{"formula": "hexagonal MoP", "sg": "#187", "xc": "DFT (r2SCAN)", "lattice constant a [Å]": 3.236, "lattice constant c [Å]": 3.182, "density [g/cm³]": 7.304, "mean distance to the nearest neighbour [Å]": 2.454, "mean distance from P to its 6 nearest neighbours [Å]": 2.454, "expt.": "a = 3.23, c = 3.207 Å (WC type, hexagonal), density = 7.34 g/cm³ (hexagonal, 298 K)"}
{"formula": "TaNb3W4", "sg": "Pmmm", "xc": "DFT (r2SCAN)", "lattice constant a [Å]": 3.226, "lattice constant b [Å]": 4.564, "lattice constant c [Å]": 9.127}